Simulation summary

2H-WSe₂ [No. 194], Nb replacing W, 2H polytype, at the measured lattice, charge -1, atom: Se with 2 W at 2.53 Å and 1 Nb at 2.56 Å, 2.6 Å from the defect
functional: HSE06 ΔSCF on r2SCAN geometries
remark: such values missed their lab check, which had only other elements
Se 3d BE shift vs. pristine crystal: -0.66 eV

InGaZnO₄ [No. 10], Se replacing O, Ga and Zn ordered in rows, charge +2, on the O site with 2 Ga at 1.90 Å and 2 Zn at 1.99 to 2.34 Å, atom: Se with 1 O at 1.84 Å, 1 Zn at 2.32 Å and 2 Ga at 2.41 to 2.42 Å, part of the defect
functional: r2SCAN ΔSCF
remark: such values missed their lab check, which had only other elements
Se 3d XPS chemical shift vs. Se on the O site (q = 0): 2.85 eV
initial-state component of the Se 3d XPS chemical shift, referenced to selenium substituting for oxygen in the 0 charge state: 2.83 eV
final-state component of the Se 3d CLS (vs. Se_O with q = 0): 0.02 eV

a-HfO₂/1L-WSe₂ heterostructure, Se atom (bonded to 3 W at 2.49 to 2.54 Å; 3.1 Å from the defect's centre; 1.7 Å into the monolayer WSe2 from the interface) at a Se vacancy (charge 0; 1.6 Å into the monolayer WSe2 from the interface) in a stack
functional: r2SCAN ΔSCF on HSE06+D3(BJ) geometries
remark: atoms' shifts narrowly missed their lab check; one small model of the interface
core-level Se 3d binding-energy shift (relative to the mean line inside the monolayer WSe2 without the defect): -0.03 eV

Si-I, substitutional Se complexed with substitutional S, charge 0, atom: Se with 3 Si at 2.41 to 2.42 Å, part of the defect
functional: HSE06 ΔSCF on r2SCAN geometries
remark: such values missed their lab check, which had only other elements; one k-point can split like atoms by about 0.3 eV; less sure, as charge may have moved towards the hole
Se 3d XPS chemical shift vs. Se on the Si site (q = 0): -0.51 eV

bixbyite In₂O₃, Se replacing O, charge +2, atom: Se with 1 O at 1.84 Å and 3 In at 2.45 to 2.69 Å, part of the defect
functional: r2SCAN ΔSCF
remark: such values missed their lab check, which had only other elements
Se 3d XPS chemical shift vs. Se on the O site (q = 0): 2.52 eV
initial-state component of the Se 3d XPS chemical shift, referenced to selenium substituting for oxygen in the 0 charge state: 2.46 eV
final-state component of the Se 3d CLS (vs. Se_O with q = 0): 0.06 eV

diamond (C), substitutional Se, charge 0, atom: Se with 7 C at 1.83 to 2.38 Å, part of the defect
functional: HSE06 ΔSCF on r2SCAN geometries
remark: such values missed their lab check, which had only other elements
Se 3d XPS chemical shift vs. Se on the C site (q = +2): -5.01 eV

amorphous Al2O3 on monolayer WSe2, Se atom (bonded to 3 W at 2.52 Å; 1.6 Å into the monolayer WSe2 from the interface) in a stack
functional: HSE06 ΔSCF on HSE06+D3(BJ) geometries
remark: atoms' shifts narrowly missed their lab check; one small model of the interface
core-level Se 3d binding-energy shift (relative to the mean line inside the monolayer WSe2): 0.01 eV